Calculated properties

S6 Sn2 V1 [#12] / rVV10 / lowest optical phonon at the zone centre (negative if imaginary) -91.38 cm⁻¹
Co1 Ge1 Zr2 [#11], +1% biaxial strain in the (010) plane / r²SCAN / longest distance from Zr to its first shell of neighbours 3.076 Å / strain normal to the (010) plane -1.110 %
Au2 Cl1 F3 [#5] / rVV10 / calculated band gap 0.00 eV
Hf1 Ir1 [#123] / LDA / density of states within about 0.2 eV of the Fermi level 0.749 states/eV per atom / mean Fermi velocity 5.324 10⁵ m/s / shear modulus (Hill average) 69.11 GPa / Young's modulus (Hill average) 189.0 GPa / elastic constant C11 317.9 GPa / elastic constant C12 170.4 GPa
laitakarite (Bi4Se3), +2.4% uniaxial strain along [11-20] / rVV10 / energy relative to the unstrained cell 2.431 meV/atom / uniaxial stress, positive in tension 1.051 GPa
Li4Si2S5O [Cm] / r²SCAN (remark: doubtful) / mean electron effective mass 0.69 m_e
Hf1 Lu1 N2 [#166] / r²SCAN / density of states within about 0.2 eV of the Fermi level 0.207 states/eV per atom / mean Fermi velocity 9.356 10⁵ m/s
Ge9 Sn1 [#119] / MACE-MPA-0 (machine-learned potential) / lowest optical phonon at the zone centre (negative if imaginary) 51.60 cm⁻¹
Cr1 Mn1 V4 [#123], +1.2% biaxial strain in the (100) plane / HSE / density of states within about 0.2 eV of the Fermi level 0.526 states/eV per atom
Ga2 In2 S1 Se5 [#8] / r²SCAN+D3(BJ) / calculated band gap 0.69 eV
Br1 I2 Pt1 [#15], +2% biaxial strain in the (001) plane / r²SCAN0 / calculated band gap 1.85 eV
Bi2Te3-type In2Te3, +2.25% uniaxial strain along [11-20], other dimensions held / r²SCAN+D3(BJ) / density of states within about 0.2 eV of the Fermi level 0.226 states/eV per atom / energy relative to the unstrained cell 3.565 meV/atom / uniaxial stress, positive in tension 1.617 GPa
Ge4 Ti1 V2 Zr3 [#38] / rev-vdW-DF2 / density of states within about 0.2 eV of the Fermi level 0.629 states/eV per atom
Ca4RhAg3 [R-3m] / HSE / bulk modulus 43 GPa
Ge1 Te3 Tl1 [#11] / PET-OMat-S (machine-learned potential) / lowest optical phonon at the zone centre (negative if imaginary) -28.02 cm⁻¹
Co1 Pt2 W1 [#139], spins alternating (001) planes / r²SCAN (remark: doubtful: it includes the strain energy of another functional's geometry) / energy relative to the ferromagnetic start 42.92 meV per Co atom
Ag1 Cu2 Ga1 [#123] / HSE / formation energy -0.04 eV/atom
Al3 Ga1 O4 [#5], -2% biaxial strain in the (001) plane / LDA / hole mass (harmonic mean over directions) 1.062 m_e
Hf2 Si4 Ta1 V1 [#25] / r²SCAN / density 9.204 g/cm³ / mean distance to the nearest neighbour 2.592 Å / lattice constant a 3.632 Å / lattice constant b 7.528 Å / lattice constant c 4.627 Å / mean distance from the V site to its 6 nearest neighbours 2.576 Å
Be1 Te1 [#216], +6.75% shear strain between [110] and [001] / HSE / calculated band gap 2.25 eV; vs observed: unstrained Be1 Te1 (F-43m): band gap 2.8 eV
Hf1 O4 Ti1 [#115] / LDA / calculated band gap 2.37 eV; vs observed: Hf1 O4 Ti1 (orthorhombic, Pbcn): optical gap 3.42 eV (film, annealed, indirect allowed transition, XPS Hf:Ti 0.38:0.62, optical absorption)
Bi1 Ge1 Se3 [#148], on the lattice of SiBiSe3 / B1WC / calculated band gap 1.12 eV
Mg2Ga2O5 [P63/mmc] / TASK (remark: doubtful) / hole mass (harmonic mean over directions) 1.985 m_e
Hg3 S4 Se2 Zn3 [#156], -0.75% uniaxial strain along [11-20] / HSE / mean transverse strain 0.235 %